the reaction CH3CH(CH3)N* → CH3C(CH3)N* + H* on Al/Cu-terminated θ-CuAl2(101) / rev-vdW-DF2 (remark: not checked against measurements) / reaction energy (each species adsorbed separately) 0.49 eV
2H-MoS2 (P63/mmc) with F on 6.25% of the S sites (2.3×10²¹ cm⁻³), bulk layered crystal, periodic array of neutral dopants, at the undoped r2SCAN+rVV10 lattice, site symmetry m / r2SCAN+rVV10 (remark: not checked against measurements; another form is close in energy, and other methods may prefer it) / mean nearest-neighbor distance of F 2.314 Å / shortest nearest-neighbor distance of F 2.156 Å / longest nearest-neighbor distance of F 2.629 Å / displacement of F from the lattice site 0.34 Å / magnetic moment per dopant 1 μB / mean nearest-neighbor distance of the replaced atom in the undoped host 2.405 Å
fluorinated monoclinic HfO₂(001) with 7.6 × 10¹⁴ bridging F atoms/cm², Si atom (in H6NSi2; bonded to 3 H and N; one of 2 alike) of reacted trisilylamine (split into H6NSi2 (on Hf) and SiH3 (on O)), coverage 0.95 per nm² / r2SCAN ΔSCF on r2SCAN+rVV10 geometries (remark: its lab check passed, but had no case like this; one of several forms of this termination; the surface is metastable, as it has a lower form; other products may be lower) / core-level Si 2p3/2 binding energy (from the vacuum level of the adsorbate-free surface, calibrated to one measured line) 106.22 eV
4H-silicon carbide (P6₃mc), As_Si–Mg_Si pair, 4H polytype, charge 0, spin 1/2, on the quasi-cubic site of Si and the quasi-cubic site of Si, about C1 symmetry, nucleus: As with 4 C at 1.86 to 1.93 Å, part of the defect, 5.01 Å from the atom with the most spin / hybrid DFT (HSE06) / quadrupole coupling eQVzz/h of ⁷⁵As -40.7 MHz / field-gradient asymmetry η 0.46 / net spin on the atom (in its Voronoi cell) 0.002 electrons / net p spin on the atom (in its PAW sphere) 0.001 electrons / net d spin on the atom (in its PAW sphere) 0.001 electrons
bare NiAl(110) surface, F atom (bonded to Al of the surface) of reacted hexafluorobutadiene (split into 2 × F (on Al) and C4F4 (on Al and Ni)), coverage 1.08 per nm² / RPBE ΔSCF on r2SCAN+rVV10 geometries (remark: not checked against measurements; other products may be lower) / core-level F 1s binding-energy shift (relative to F bonded to C in gaseous C4F6, F-C 1.31 Å, after adding the adsorbate-free surface's work function) -6.65 eV
subsurface F_i below the stepped Mo(321) surface, the most weakly bound atom of an adsorbed layer of 10.8 F atoms/nm² (6 per cell), with the others left on the surface, most stable site 2.15 to 4.3 Å deep / rev-vdW-DF2 / vibrational frequency of F in the fixed host (lowest of three modes) 344 cm⁻¹ / vibrational frequency of F in the fixed host (middle of three modes) 516 cm⁻¹ / vibrational frequency of F in the fixed host (highest of three modes) 563 cm⁻¹
RuSi (Pm-3m), Pt migration by the vacancy mechanism, on Ru's site, paired with a vacancy of Ru / PBEsol on r2SCAN geometries (remark: not checked against measurements; may not be converged with the cell's size) / solute-vacancy binding energy (positive if they attract) 0.38 eV
bare (100)-oriented silicon surface with asymmetric dimers in a primitive (2×2) pattern, C atom (in C4H12NSi; bonded to 2 H, N and C; one of 2 alike) of reacted SiH2(NEt2)2 (split into C4H12NSi (on Si) and C4H10N (on Si)), coverage 0.42 per nm² / HSE06 ΔSCF on r2SCAN+rVV10 geometries (remark: not checked against measurements; other products may be lower) / core-level C 1s binding-energy shift (relative to C bonded to 2 H, N and C in gaseous SiH2(NEt2)2) -0.02 eV
gas-phase oxidative addition Cu(hfac) + CH3CH2I → Cu(C2H5)(hfac)I, hfac: hexafluoroacetylacetonate / transition-state theory with Eckart tunneling on PBE0-D3(BJ)//ωB97X-D3(BJ) (remark: the same calculation in ωB97M-V missed its lab check on rates; overstated, as the saddle lies below the reactants; may be far slower at low pressure; backside and radical paths weren't searched) / log10 of the rate constant in cm³ molecule⁻¹ s⁻¹ (100 °C, high-pressure limit) -9.7 / log10 of the rate constant in cm³ molecule⁻¹ s⁻¹ (200 °C, high-pressure limit) -10.3 / log10 of the rate constant in cm³ molecule⁻¹ s⁻¹ (300 °C, high-pressure limit) -11.1 / log10 of the rate constant in cm³ molecule⁻¹ s⁻¹ (400 °C, high-pressure limit) -11.7
O_i near the a-Al₂O₃/a-InGa₃Zn₂O₈ interface, 0.8 Å into the amorphous InGa3Zn2O8 from interface 1, bonded to 1 O + 1 Zn at charge +1, bonded to 1 Al + 1 Ga + 1 Zn at charge -2 / HISS (remark: one site in one model; a metastable level in HSE06; the glass itself may hold the carrier; includes a wider rearrangement of the stack; the defect moves or rebonds away from this site; its depth differs with its charge; the same calculation in HSE06 missed its lab check) / transition level above valence band of amorphous InGa3Zn2O8 (0/-1) 3.16 eV
aqueous conversion of [WO(C6H4O2)(C6H5O2)2] (distorted octahedral, singlet, ligand bound by 4 phenolic O and 1 phenolic OH, protonated at coordinated phenolic O and phenolic O) to [WO(C6H5O2)3(OH)] (octahedral, singlet, ligand bound by 3 phenolic O and 1 phenolic OH, protonated at coordinated phenolic O and phenolic O ×2), balanced by liquid water; ligand, in any protonation state: catecholate / LC-ωPBE-D3(BJ)/SMD//B3LYP-D4 with no outer waters (remark: not checked against measurements) / standard Gibbs energy change at 25 °C 19.7 kJ/mol
clean In-adatom InN(000-1)-(2×2) surface, reaction N2H4(g) → NH2* + NH2* (dissociative adsorption; NH2 goes to the In adatom and NH2 to the N rest atom) at an adatom and the nearest rest atom (bare In and bare N), 1.30 nm² cell / r2SCAN+rVV10 / N-In distance at the transition state (a bond that the reaction forms) 2.18 Å / N-N distance at the transition state (a bond that the reaction forms) 2.22 Å / N-N distance at the transition state (a bond that the reaction breaks) 1.90 Å / lower bound on the transition state's imaginary frequency 422 cm-1
amorphous In-Ga-Zn oxide (In:Ga:Zn = 2:3:1), O atom (bonded to 3 In and 1 Ga; to 2 In and 2 Ga without the defect; 2.39 Å from the defect) at an O vacancy with one H 2.9 Å away (charge -1; as H on metal; the missing O was bonded to 2 In and 2 Ga; the metals nearest to the vacant site are Zn at 0.9 Å, In at 2.2 Å, In at 2.4 Å, Ga at 2.6 Å and Zn at 3.4 Å) / HSE06 on r2SCAN geometries (remark: such values missed their lab check; a learned potential made the glass; metals trap two of the electrons, and in HSE06 such forms are almost never as stable as charge +1) / quadrupole coupling C_Q of ¹⁷O -1.94 MHz
iridium oxide (IrO₂) (P4₂/mnm), phosphorus trapped by the oxygen vacancy, P next to 3 Ir and 1 O / r2SCAN+rVV10 on rescaled r2SCAN geometries (remark: not checked against measurements) / binding energy of interstitial P to the vacancy (positive if they attract, without zero-point energy) 2.61 eV / binding energy of interstitial P to the vacancy (positive if they attract, with zero-point energy from r2SCAN) 2.63 eV
bare Ir(111) substrate, ordered monolayer of the alkyne C12H5F17 (R-C≡CH → RCC* + ½ H2, R = 1H,1H,2H,2H-perfluorodecyl), 2.24 molecules per nm², 1 per cell / r2SCAN+rVV10 on rev-vdW-DF2 geometries (remark: not checked against measurements; a thicker slab probably binds a little more strongly) / reaction energy per molecule (from the uncoated surface and the gas, negative if favourable) -2.83 eV
bare Au(111), ordered monolayer of the phosphonic acid C11H23O3P (R-PO(OH)2 → RPO3H* + ½ H2, R = undec-10-enyl), 3.43 molecules per nm², 1 per cell / rev-vdW-DF2 (remark: this kind of calculation missed its lab check; such changes were mostly too negative; without the herringbone reconstruction) / change in work function on coating -0.65 eV
the gas-phase insertion MoCp2Cl2 + SiF2 → Mo(SiClF2)Cp2Cl / transition-state theory with Eckart tunneling on r2SCAN-D4//ωB97X-D3(BJ) (remark: the same calculation in ωB97M-V missed its lab check on rates; spin-contaminated; may be far slower at low pressure) / log10 of the rate constant in cm³ molecule⁻¹ s⁻¹ (100 °C, high-pressure limit) -16.8 / log10 of the rate constant in cm³ molecule⁻¹ s⁻¹ (200 °C, high-pressure limit) -16.6 / log10 of the rate constant in cm³ molecule⁻¹ s⁻¹ (300 °C, high-pressure limit) -16.5 / log10 of the rate constant in cm³ molecule⁻¹ s⁻¹ (400 °C, high-pressure limit) -16.3
Ga₂O₃ with an amorphous structure, Ga atom (bonded to 4 O; 3.49 Å from the defect) at an O vacancy holding two H (charge 0; as two H on metals; the missing O was bonded to 3 Ga; nearest metals Ga at 1.6 Å, Ga at 2.0 Å, Ga at 2.1 Å, Ga at 3.0 Å and Ga at 3.6 Å) / DFT (r2SCAN) (remark: not checked against measurements; a learned potential made the glass; with the core hole its sign may differ) / initial-state Ga 1s binding-energy shift (relative to its element's mean in the defect-free film) -0.19 eV / initial-state Ga 1s binding-energy shift (relative to the same atom without the defect) 0.00 eV
reaction ZrCp2Cl2(g) + 2 SiH3N(CH3)2(g) → ZrSi2(s) + 6 C2H4(g) + 2 HCN(g) + 2 HCl(g) / optB88-vdW//rev-vdW-DF2 (remark: this method missed its lab check, putting depositions too far uphill) / electronic reaction energy 8.50 eV / reaction free energy with each gas at 1 bar (200 °C) 3.05 eV / reaction free energy with each gas at 1 bar (300 °C) 1.99 eV / reaction free energy with each gas at 1 bar (400 °C) 0.93 eV
an extra Pt atom in amorphous Si3N4, charge -1, mean over cells' lowest sites / DFT (r2SCAN) (remark: a learned potential made the glass; the guest binds to a flaw of the glass in some cells; charge or spin leaves the guest in some cells) / Bader charge of Pt -0.61 e / net spin moment 1 μB
ordered Hf₀.₅Zr₀.₅O₂ (Pc), Oᵢ, net spin 1 μB at charge -1 and 0 μB at charge -2 / HSE06 + one-dimensional multiphonon theory (remark: one charge is never the lowest (negative U); such values missed their lab check badly, and real capture can be far faster) / direct multiphonon capture cross-section at 300 K (electron capture at charge -1) 2.7e-23 cm² / direct multiphonon capture cross-section at 450 K (electron capture at charge -1) 9.8e-22 cm² / direct multiphonon capture coefficient at 300 K (electron capture at charge -1) 2.4e-16 cm³/s / activation energy of the capture cross-section near 300 K (electron capture at charge -1) 0.22 eV
a shorted capacitor of polar (Pca21) Hf0.5Zr0.5O2 (001) between Cu(111) electrodes, 8 cation planes thick, ordered alloy, fcc Cu strained to fit the film, abrupt single-domain model, polarization counted from cubic fluorite / PBEsol with a finer k-mesh on r2SCAN+rVV10 geometries (remark: the same calculation in r2SCAN+rVV10 missed its lab check; includes any change in the interface's bonding) / change in the electron barrier on polarization switching (pointing away from the electrode minus toward it) -0.82 eV
Mg substituting for Al at the Σ3 (112)[1-10] symmetric tilt grain boundary in CsCl-type IrAl, substituting for Al 1.3 Å from the boundary plane, one solute atom per 0.88 nm² / DFT (r2SCAN) (remark: not checked against measurements) / segregation energy from a substitutional site in bulk IrAl (negative if bound) 0.18 eV
hexagonal gallium nitride, B_Ga–Li_Ga pair, net spin 1 μB at charge +1 and 0 μB at charge 0, in a metastable form at charge 0 / DFT (r2SCAN) (remark: the same atoms are lower as another defect; the spin is unsure; such energies were too low in their lab check) / vertical emission energy if radiative (electron capture at charge +1) 0.37 eV / vertical photoionization energy (hole release from charge +1) 2.00 eV
reaction TiCpCl3* + H* → TiCpCl2* + HCl* on Si-terminated C54-TiSi2(111) precovered with 13.9 H per nm², 1.36 nm² cell / optB88-vdW//rev-vdW-DF2 (remark: the same calculation in rev-vdW-DF2 missed its lab check on clean surfaces' barriers; the surface itself rearranges; may include a further rebuilding of the surface; the clean surface's value is doubtful; it binds differently on the clean surface) / energy of the transition state less that on the clean surface, both relative to the gas 0.52 eV
molybdenum solute at the Σ3[1-10](112) symmetrical tilt grain boundary in body-centered cubic tungsten, one solute atom per 0.74 nm² / DFT (r2SCAN) (remark: this method missed its lab check) / segregation energy from a substitutional site in bulk W (negative if bound) (most stable site) -0.05 eV
nickel disilicide (NiSi₂) (Fm-3m), nitrogen trapped by the silicon vacancy, N next to 3 Si and 1 Ni, including the vacancy's formation, N taken from N2 gas, removed Si referred to the pure element / PBEsol on rescaled r2SCAN geometries (remark: not checked against measurements) / solution energy (without zero-point energy) 1.96 eV / solution energy (with zero-point energy from r2SCAN) 1.99 eV
molybdenite (molybdenum disulfide) (P6₃/mmc), Cl_S–Se_S pair, 2H polytype, at the measured lattice, charge +1, atom: Mo with 4 S at 2.39 to 2.40 Å, 1 Cl at 2.46 Å and 1 Se at 2.52 Å, 2.5 Å from the defect / HSE06 ΔSCF on r2SCAN geometries (remark: such values missed their lab check, which had only other elements) / core-level Mo 3d binding-energy shift (relative to the perfect crystal) 0.55 eV
one In atom on free-standing monolayer 1H-MoS2 with one S vacancy in the upper face, at 2% biaxial tension / r2SCAN+rVV10 (remark: not checked against measurements; the top is a crossing of two electronic states) / barrier to pass through the sheet from where it lands (from above) 5.62 eV / barrier to pass through the sheet from where it lands (from below) 5.24 eV
electron-impact fragmentation of CoCl(CO)₃ gas into the cation Co(CO)₃⁺ and the atomic anion Cl⁻ / CCSD(T)//ωB97X-D3(BJ) (remark: not checked against measurements; some of this molecule's thresholds have a large triples correction; a ground state's spin is unsure) / thermochemical threshold energy at 0 K 7.27 eV
OH-terminated amorphous InGaZnO₄ (6.9 OH nm⁻²), band of the bend of OH bonded to two Zn (the lower in wavenumber of 2 such; one mode per cell) at the reacting site before the step O-AlCl2* + H2O → O-AlCl(OH)* + HCl (earlier: AlCl3 monomer binds at O-H and loses Cl as HCl), 1.2 nm² cell / DFT (PBEsol) (remark: not checked against measurements; one small patch, and a learned potential made the glass; rough, from few k-points) / infrared intensity (per cell, summed over both in-plane directions) 100 km/mol
gaseous Zr(O)H2, name: dihydridooxozirconium / binary-encounter-Bethe (BEB) theory on G0W0 levels//ωB97X-D3(BJ) (remark: not checked against measurements) / total electron-impact ionization cross section at 100 eV 7.52 Å² / total electron-impact ionization cross section at 200 eV 5.98 Å² / total electron-impact ionization cross section at 500 eV 3.54 Å² / total electron-impact ionization cross section at 1000 eV 2.15 Å²